Simulation summary

r2SCAN+rVV10 run on amorphous GeS2, reaction Ge-S + NH3 → Ge-NH2 + H-S of one molecule with one Ge-S bond, at one 2.22 Å bond picked as typical, with the attacked Ge bonded to 4 S, and the leaving S to 2 Ge at an angle of 100° to the bond, in the product (remark: a learned potential made the glass; other bonds change too) finished: Ge(attacked)–S(leaving) distance = 4.01 angstrom, internuclear distance r between the attacked germanium and the nitrogen of the attacking molecule = 1.81 angstrom, N(molecule)–H(transferred) distance = 3.44 angstrom, distance d(S–H) between the leaving and transferred atoms = 1.35 angstrom